Simulation summary

DFT (PBEsol) gives Cu3AgCd2Si2Te8 in C2, monoclinic a calculated band gap E_g of 0.31 eV.
DFT (PBEsol) predicts that Rb4HfTe4 in I-42m, tetragonal has a bulk elastic modulus of 14 GPa.